Computed values

crystal & symmetry & theory & ΔH$_{f}$ [eV per atom] \\
\hline
YbCePo$_{3}$ & Cmcm & r2SCAN+rVV10 & -1.28 \\
Th$_{3}$LaSe$_{4}$ & Cmmm & r2SCAN+rVV10 & -1.86 \\